| Formula | Space group | Case | Theory | Remark | Result |
|---|---|---|---|---|---|
| monoclinic HfO2 | - | pair made of F replacing O and an O vacancy defect, on the O site with 4 Hf neighbours at a mean 2.20 Å and the O site with 3 Hf neighbours at a mean 2.08 Å, net spin 1 μB at charge +2 and 0 μB at charge +1, in a metastable form at charge +2 | HSE06 | the pair isn't bound at some charges; such values missed their lab check | relaxation energy (charge +2, from the geometry of charge +1) 1.00 eV; Huang Rhys factor (charge +2, from the geometry of charge +1) 31; effective phonon energy (charge +2, along the +2/+1 configuration coordinate) 26 meV; relaxation energy (charge +1, from the geometry of charge +2) 1.00 eV; Huang Rhys factor (charge +1, from the geometry of charge +2) 30; effective phonon energy (charge +1, along the +2/+1 configuration coordinate) 27 meV |
| quartz (SiO2) | #154 | pair made of B replacing Si and an O vacancy defect, net spin 0 μB at charge +1 and 1 μB at charge 0, in a metastable form at charge +1 | r²SCAN | such values missed their lab check | relaxation energy (charge +1, from the geometry of charge 0) 2.12 eV; relaxation energy (charge 0, from the geometry of charge +1) 2.78 eV |